Computed values

compound & space group & case & functional & remark & result \\
\hline
OH-terminated α-cristobalite SiO$_{2}$(101) with 4.9 single Si-OH groups per nm² & - & band of the O-H stretch of weakly hydrogen-bonded OH bonded to Si (the higher in wavenumber of 2 such; 2 modes per cell) at the reacting site before the step O-H* + SiMe2(NMe2)2 → O-SiMe(NMe2)2* + CH4, cell covering 1.6 square nanometres & DFT-PBEsol & not checked against measurements; rough, from few k-points & sum of the two in-plane components of the infrared intensity per cell 790 km/mol \\
cubic Ni & Fm$\bar{3}$m, #225 & kink in a densely packed, square-faceted step of type A on the (111) facet, Ni atom with coordination number 11 (cutoff 2.94 Å) on the unreconstructed (659) vicinal surface, kink spacing 8.6 Å, terrace width 8.1 Å & DFT-PBEsol & - & outward displacement from the bulk position normal to the vicinal surface 0.03 Å; mean bond-length relaxation (d − d$_{bulk}$)/d$_{bulk}$ -0.3 %; centre of gravity of the occupied d states referenced to the Fermi energy -2.02 eV; site-resolved magnetic moment 0.65 μ_B \\
cubic Ni$_{3}$Si & Pm$\bar{3}$m, #221 & one S atom captured by the Ni monovacancy & DFT-r2SCAN & not checked against measurements; the small cell strains the interstitial, raising its energy & log₁₀ c$_{v}$ for 50% S trapping at 100 °C (c$_{v}$ in vacancies per host atom) -49.3; log₁₀ c$_{v}$ for 50% S trapping at 400 °C (c$_{v}$ in vacancies per host atom) -27.7; log₁₀ c$_{v}$ for 50% S trapping at 800 °C (c$_{v}$ in vacancies per host atom) -17.7 \\
the reaction Al(N(CH3)2)2(Cp)* → Al(N(CH3)2)2* + (Cp)* on Al-terminated NiAl(100) & - & - & rev-vdW-DF2 & this method puts whole depositions too far uphill; an adsorbate's ring lies on the surface, and has nearly left its metal & reaction energy relative to isolated adsorbed species, without coadsorbate interactions -0.37 eV \\
IrAl3 & P63/mmc & Na3As-type structure, in tension along [2-1-10], other stresses relaxed & RPBE & past the first instability in r2SCAN & true stress in tension at 5% strain 5.72 GPa; true stress in tension at 7.5% strain 9.31 GPa; true stress in tension at 10% strain 12.5 GPa; true stress in tension at 12.5% strain 15.0 GPa; true stress in tension at 15% strain 16.9 GPa; true stress in tension at 17.5% strain 17.8 GPa \\
amorphous indium gallium zinc oxide (In:Ga:Zn = 2:3:1 in atomic ratio) with interstitial oxygen & - & - & DD-PBE0 & a learned potential made the glass; not checked against measurements, and a related check on crystals missed & spread (1σ) of the 0/-2 defect transition level over sites 0.21 eV; RMS deviation of E(0/-2) − E$_{V}$ from its site average 0.22 eV \\
a-In-Ga-O (cation ratio In:Ga = 1:1) & - & O atom (of a hydroxyl; neighbours Ga at 2.12 Å (which has 4 O), In at 2.15 Å (6 O), In at 2.24 Å (6 O); H at 0.978 Å; 0.98 Å from the defect) at an O vacancy holding two H (charge +2; as one H on metal and a hydroxyl; the missing O was bonded to 2 In and 2 Ga; nearest metals Ga at 2.0 Å, In at 2.3 Å, Ga at 2.3 Å, In at 3.0 Å and In at 3.3 Å) & r2SCAN ΔSCF & a learned potential made the glass; without the cell's charged background, about 0.2 eV higher per unit of positive charge & O 1s chemical shift in binding energy, referenced to the average of all O sites in the defect-free film 1.22 eV \\
a-Ga-Zn-O (cation ratio Ga:Zn = 2:1) & - & O atom (bonded to 2 Ga and 1 Zn; 3.69 Å from the defect) at interstitial H (charge -1; as H on metal; nearest metals Ga at 1.6 Å, Zn at 1.8 Å, Zn at 3.0 Å, Ga at 3.4 Å and Ga at 3.4 Å) & HSE06 on r2SCAN geometries & such values missed their lab check; a learned potential made the glass; usually not the lowest form at this charge & oxygen-17 quadrupolar coupling C_Q 5.44 MHz \\
RuAl (ruthenium aluminide) & Pm-3m & F-O pair (F off-centre on a vacant Ru site and interstitial O), CsCl-type, 108 sites, 2.50 Å separation, no host atom shared as a neighbour, F surrounded by 2 Al and 1 Ru, O by 2 Al and 1 Ru & PBEsol on rescaled r2SCAN geometries & not checked against measurements; may include binding to the vacancy beside F & binding energy E$_{b}$ (positive values indicate an attractive interaction) 1.178 eV \\
TiC & Fm-3m & Ar trapped at a vacancy of C & PBEsol on rescaled r2SCAN geometries & not checked against measurements; the lowest interstitial has a host atom off its site, which may take a high barrier to reach & log₁₀ c$_{v}$ for 50% Ar trapping at 100 °C (c$_{v}$ in vacancies per host atom) -47.2; log₁₀ c$_{v}$ for 50% Ar trapping at 400 °C (c$_{v}$ in vacancies per host atom) -25.6; log₁₀ c$_{v}$ for 50% Ar trapping at 800 °C (c$_{v}$ in vacancies per host atom) -15.6 \\
α-Al$_{2}$O$_{3}$ & R$\bar{3}$c, #167 & substitutional Se on the O site (Se$_\text{O}$), q = +4, Se relaxed off-site to a vacancy–interstitial-like geometry, no electron–phonon scattering, defect density 1e20 cm⁻³, isotropic average & r2SCAN + T-matrix and Boltzmann transport & this method missed its lab check on dopants that give free carriers; the defect's scattering is probably a little low & κ$_{L}$ (300 K, boundary MFP 20 nm) 8.83 W m⁻¹ K⁻¹; κ$_{L}$ (300 K, boundary MFP 100 nm) 12.7 W m⁻¹ K⁻¹; κ$_{L}$ (300 K, boundary MFP 1000 nm) 18.3 W m⁻¹ K⁻¹ \\
m-ZrO$_{2}$ (P21/c) with 3.12% N and 3.12% Cl on the anion sublattice & - & fully relaxed Zr$_{32}$O$_{60}$N$_{2}$Cl$_{2}$ supercell & r2SCAN+rVV10 & - & effective CN of Zr 6.6; average first-shell bond length of Zr 2.148 Å; effective CN of O 3.4; average first-shell bond length of O 2.149 Å; effective CN of N 3.8; average first-shell bond length of N 2.105 Å \\
a-In-Zn-O (cation ratio In:Zn = 5:1) & - & O atom (neighbours Zn at 1.86 Å (which has 4 O), In at 2.03 Å (5 O), In at 2.12 Å (5 O); 2.11 Å from the defect) at an O vacancy (charge +2; the missing O was bonded to 3 In; nearest metals In at 2.1 Å, In at 2.1 Å, In at 2.7 Å, Zn at 3.0 Å and In at 3.8 Å), 1 eV broadening, energies calibrated against the measured ZnO peak & LAK with a full core hole on r2SCAN geometries & such values missed their lab check; a learned potential made the glass & photon energy at which the O K-edge absorption cross section first reaches 0.25 Mb 531.56 eV; center of mass of the O K-edge XAS spectrum between 528 and 548 eV 538.48 eV; O K-edge NEXAFS peak position (1st of 2) 534.2 eV; hν at the 2nd of 2 O K-edge absorption maxima 538.1 eV \\
clean ($\bar{1}$11) facet of m-ZrO$_{2}$ & - & band of the symmetric C-H stretch of CH3 bonded to Si (3 modes per cell) at the reacting site after the step SiMe3(NMe2) → SiMe3* + NMe2*, cell covering 1.3 square nanometres & DFT-PBEsol & not checked against measurements; the product may have lower forms; rough, from few k-points & sum of the two in-plane components of the infrared intensity per cell 10 km/mol \\
the gas-phase protolysis Rh(CH2CHCH2)(CO)2 + CH3SH → Rh(CH3S)(CO)2 + CH3CHCH2 & - & - & PW6B95-D3(BJ)//ωB97X-D3(BJ) & the same calculation in ωB97M-V missed its lab check on activation energies & ΔH‡(298 K) relative to separated reactants on the singlet surface 37.1 kJ mol⁻¹ \\
(0001) face of beta-Si$_{3}$N$_{4}$ bearing 6.0 NH$_{2}$ and 6.0 NH species per square nanometre & - & surface N atom (bonded to 2 H and Si, and to Ti of the adsorbate; donating an H bond to N; level with the adsorbate-free surface's top heavy atom) beside intact adsorbed Ti(OMe)4, adsorbed at a surface density of 0.67 × 10¹⁴ per cm² & r2SCAN on r2SCAN+rVV10 geometries & - & ground-state q$_{Bader}$(N) -1.63 e; final-state partial charge on N from Bader analysis, including the charge of the core hole -1.46 e \\
rs-BaO (16-f.u. supercell, 4 Ba replaced with Ca) & - & single quasi-random supercell, zero stress & r2SCAN+rVV10 & not checked against measurements & mixing enthalpy at 0 K relative to 0.75 rock-salt BaO + 0.25 rock-salt CaO 149.4 meV per formula unit \\
one In atom on free-standing pristine monolayer 1H-MoS$_{2}$, at 6% biaxial tension & - & as adsorbed, periodic sheet model with 81 atoms & HSE06+rVV10 on r2SCAN+rVV10 geometries & the spin state depends on the k-mesh & energy of the highest occupied state referenced to the atom-side vacuum level -5.28 eV; LUMO energy referenced to vacuum at the atom-bearing face -4.82 eV \\
clean Ge(100)-p(2×2) with buckled dimers & - & band of the antisymmetric N-C stretch of CH3 bonded to N (mixed with the rock of CH3 bonded to N; the lower in wavenumber of 2 such; one mode per cell) at the reacting site after the step Hf(NMe2)4 → Hf(NMe2)3* + NMe2*, cell covering 1.3 square nanometres & rev-vdW-DF2 & not checked against measurements; the product may have lower forms & IR intensity per cell with the field normal to the surface 1.1 km/mol \\
HfZrO4 & P-1 & interstitial Pd, an ordered alloy & DFT-r2SCAN & - & Q$_{Bader}$(Pd), q = +3 1.06 e; Q$_{Bader}$(Pd), q = +2 0.78 e; Q$_{Bader}$(Pd), q = +1 0.45 e; Q$_{Bader}$(Pd), q = 0 0.05 e; Q$_{Bader}$(Pd), q = -2 -0.60 e; Q$_{Bader}$(Pd), q = -3 -0.72 e \\
N_O centre near the interface of Al$_{2}$O$_{3}$-capped Al$_{0.25}$Ga$_{0.75}$N(0001) & - & 1.7 Å deep in a-Al$_{2}$O$_{3}$ on N-face Al$_{0.25}$Ga$_{0.75}$N (000$\bar{1}$), interface 2, 3 Al neighbours & DFT-HSE06 & one site in one model & total spin moment in charge state +1 0.00 μ_B; nearest-neighbour distance of the N atom (N–O), q = +1 1.525 Å; IAO partial charge on N (charge state +1) -0.69 e \\
bare Rh(111) & - & band of the Hf-Cl stretch of Cl bonded to Hf (one mode per cell) at the reacting site after the step HfCl4 → HfCl3* + Cl*, 1.0 nm² cell & r2SCAN+rVV10 & such values missed their lab check in r2SCAN+rVV10; noisy force constants; the product may have lower forms & harmonic vibrational frequency 368 cm⁻¹ \\
hexagonal BN & - & H interstitial next to substitutional C on the N site (H$_\text{i}$–C$_\text{N}$), at the measured lattice, charge -1, spin 1/2, about C3v symmetry, nucleus: N with 3 B at 1.44 to 1.45 Å, 5.16 Å from the atom with the most spin, mean of 3 alike & DFT-HSE06 & this charge is never the stable one & ¹⁴N principal hyperfine coupling constant (smallest in magnitude) 0.93 MHz; ¹⁴N HFC principal value A$_{ii}$ (second largest in magnitude) 0.94 MHz; ¹⁴N HFC tensor principal value of greatest magnitude 1.33 MHz; core-polarization correction to the ¹⁴N Fermi-contact hyperfine coupling -0.06 MHz \\
heterobilayer of Bi$_{2}$Se$_{3}$ stacked on polar α-In$_{2}$Se$_{3}$ & - & 1×1 Bi$_{2}$Se$_{3}$ on the octahedral side of a 1×1 polar layer, the latter strained to match with its dipole pointing away from the interface & rev-vdW-DF2 & not checked against measurements & electrostatic potential jump across the slab, top minus bottom vacuum -0.997 V \\